DFT results

Calculations on YZn4Ga2 (space group Cmmm) with r2SCAN meta-GGA yield a ρλ figure of merit along the worst transport axis of 14.0 ×10⁻¹⁶ Ω m². With r2SCAN meta-GGA, we obtain for GeIrSc (space group P-62m) a ρλ figure of merit along the worst transport axis of 71.7 ×10⁻¹⁶ Ω m². Calculations on Zr3Al5 (space group Pmmm) with r2SCAN meta-GGA yield a ρλ figure of merit along the worst transport axis of 18.7 ×10⁻¹⁶ Ω m². With r2SCAN meta-GGA, we obtain for Ba2In3PdPt4 (space group P-4m2) a ρλ figure of merit along the worst transport axis of 45.0 ×10⁻¹⁶ Ω m². With r2SCAN meta-GGA, we obtain for Hf2MgPd3 (space group P4/mmm) a ρλ figure of merit along the worst transport axis of 17.1 ×10⁻¹⁶ Ω m². Calculations on Au3Nb10RhTa2 (space group Pmmm) with r2SCAN meta-GGA yield a ρλ figure of merit along the worst transport axis of 15.6 ×10⁻¹⁶ Ω m². With r2SCAN meta-GGA, we obtain for Sc5CoAl4 (space group P4/mmm) a ρλ figure of merit along the worst transport axis of 38.5 ×10⁻¹⁶ Ω m² and a transport spin polarization of 24 %. Calculations on PaS8Zr4 (space group R-3m) with r2SCAN meta-GGA yield a ρλ figure of merit along the worst transport axis of 234 ×10⁻¹⁶ Ω m² and a transport spin polarization of -50 %. Calculations on Au3Cu3Ga (space group P6_3/m) with r2SCAN meta-GGA yield a ρλ figure of merit along the worst transport axis of 15.4 ×10⁻¹⁶ Ω m². With r2SCAN meta-GGA, we obtain for Hf2InIr (space group P4/mmm) a ρλ figure of merit along the worst transport axis of 27.8 ×10⁻¹⁶ Ω m². With r2SCAN meta-GGA, we obtain for Ag3Ga2La (space group C2/m) a ρλ figure of merit along the worst transport axis of 22.8 ×10⁻¹⁶ Ω m². Calculations on MnP2 (space group Pnnm) with r2SCAN meta-GGA yield a ρλ figure of merit along the worst transport axis of 63.0 ×10⁻¹⁶ Ω m².